formula; space group; method; remark; highest optical phonon frequency at Γ [cm⁻¹]
Ga3In2As4Sb; Imm2, No. 44; PET-MAD-S 1.6 (machine-learned potential); without LO-TO splitting; 257